DFT results

PBEsol gives the (10-10) trigonal Co4WTa surface (P-3m1, No. 164) (film 4.0 angstroms in thickness) a surface energy of 3.25 J/m².
LDA gives the (110) tetragonal Ag2NaCl3 surface (I4/mmm, No. 139) (film 11.0 angstroms in thickness) (remark: doubtful: it includes the strain energy of another functional's geometry) a surface energy of 0.30 J/m².
HSE06 predicts that orthorhombic SrLiAs (Pnma, No. 62) has a calculated band gap of 1.72 eV.
r²SCAN predicts that cubic Cd3ZnTe4 (P-43m, No. 215) has a density of 5.662 g/cm³, a mean distance to the nearest neighbour of 2.732 Å, a lattice constant a of 6.446 Å and a mean distance from Cd to its 4 nearest neighbours of 2.833 Å.
PBEsol+DMFT predicts that vanadium incorporated on the Sc sublattice (12-fold site) in orthorhombic Sc4CSe3 (Cmmm, No. 65) (sublattice concentration 1/16) has a largest lasting moment of a d shell in the paramagnet of 2.127 μB and a largest instantaneous moment of a d shell of 2.601 μB.
HSE06 predicts that a (100) surface slab of Ir8Mo (~8 Å thick ({110} of the parent cubic lattice)) has a calculated band gap of 0.00 eV.
LDA predicts that the (010) monoclinic Tl2Ag2USe4 surface (C2/m, No. 12) (film 4.2 angstroms in thickness) has a density of states within about 0.2 eV of the Fermi level of 1.159 states/eV per atom, a spin polarisation near the Fermi level of 100 % and a largest spin moment on one atom of 1.785 μB.
MACE-MPA-0 (machine-learned potential) predicts that monoclinic Cu6NiPt (C2/m, No. 12) (remark: without LO-TO splitting) has a highest zone-center phonon of 230 cm⁻¹.
r²SCAN gives trigonal Nb2CN (P3m1, No. 156) a density of states within about 0.4 eV of the Fermi level of 0.367 states/eV per atom.
r²SCAN predicts that the (010) monoclinic Tl2Li3Br5 surface (C2/m, No. 12) (film 4.2 angstroms in thickness) has an ionization energy of 6.73 eV.
MGGAC gives the (100) tetragonal CdLiPSe4 surface (I-4, No. 82) (film 6.2 angstroms in thickness) an electron affinity of 3.66 eV.
HSE06 predicts that Po incorporated on the Te sublattice in monoclinic CuAuTeSe3 (P21/m, No. 11) (sublattice concentration 1/8) (remark: doubtful) has a calculated widest gap near the Fermi level of 0.373 eV and a calculated gap between filled and empty levels of 0.373 eV.
PBEsol predicts that the (110) monoclinic Bi2In2Au3 surface (C2/m, No. 12) (film 8.1 angstroms in thickness) has a mean distance to the nearest neighbour of 2.807 Å, a distance between the film's outermost nuclei of 6.528 Å and a shortest distance between two atoms of 2.791 Å.
r2SCAN+D3(BJ) gives Ca5Mg4Al (P4/mmm) a density of states within about 0.4 eV of the Fermi level of 0.693 states/eV per atom.
PBEsol predicts that the (100) monoclinic potassium carbodiimide surface (C2/m, No. 12) (film 5.4 angstroms in thickness) has a surface energy of 0.24 J/m².
DD-RSH-CAM gives the neutral Ge self-interstitial in orthorhombic Ag2CaGeF8 (Cmmm, No. 65) (calculated in a cell of 24 atoms) a calculated gap between filled and empty levels of 3.653 eV.